Calculations on the (Mg_Ga–V_Ga) defect complex in hexagonal gallium(III) nitride (spin magnetic moments of 2 and 3 μB in charge states 0 and -1, respectively, metastable in charge state 0) with DD-r²SCAN (remark: may be a broken-symmetry spin state; the spin is unsure; the carrier changes its orbital on the way; such barriers missed their lab check, and real ones can be far lower) yield an E_b (Marcus), hole capture, q = -1 of 0.35 eV.
Calculations on the (Zr_Ga–V_Ga) defect complex in monoclinic gallia (first Ga site 4-coordinate by O, mean 1.84 Å, second Ga site 4-coordinate by O, mean 1.84 Å, spin-only moments 2 μB (charge 0) and 1 μB (charge -1)) with DD-r²SCAN (remark: it has rearranged away from the named sites; one charge is never the lowest (negative U); such barriers missed their lab check, and real ones can be far lower) yield a Marcus barrier height for electron trapping at the defect with charge 0 of 0.36 eV.